Computed values

DFT (PBEsol) predicts that Li2IrReO6 (space group R3) has a lattice parameter a of 5.063 Å and a c-axis lattice parameter of 13.32 Å.

hybrid DFT (HSE06) predicts that an α-quartz GeO2(0001) slab (space group No. 154) (7.7 Å film) has an electron affinity of 5.33 eV.